Computed values

ordered Sr0.5Ca0.5Pb2O5 (space group P1, No. 1)
functional: WC
remark: doubtful: it includes the strain energy of another functional's geometry
E_form: -1.4 eV/atom

AlB5N5Sb (space group P-6m2, No. 187)
functional: r²SCAN+rVV10
E_form: 2.3 eV/atom

Y2ZnSnO6 (space group C2/m), on the lattice of Y2ZnPtO6
functional: HSE06+BSE
refractive index at 589 nm including excitonic effects: 2.049

TiV2N (space group P4/nmm, No. 129)
functional: OFR2
volume per atom: 12 A^3/atom

Co7Sn3 (space group C2/m, No. 12)
functional: PBEsol
E_form: 0.1 eV/atom

Ti5Ni3 (space group Im-3m)
functional: vdW-DF
remark: doubtful: it includes the strain energy of another functional's geometry
E_form: -0.2 eV/atom

Mn3Fe2Ni (space group P3m1, No. 156)
functional: r²SCAN
magnetization M: 2.9 μB per atom

Hf2ScN (space group P63/mmc, No. 194), +1.5% (10-10) biaxial strain
functional: r²SCAN
c lattice constant: 15.89 Å
crystal density: 9.603 g/cm³
mean distance to the closest neighbouring atom: 2.486 Å
shortest Hf nearest-neighbour distance: 2.244 Å
largest Hf–ligand distance in the first coordination shell: 2.273 Å
strain perpendicular to the (10-10) plane: -0.804 %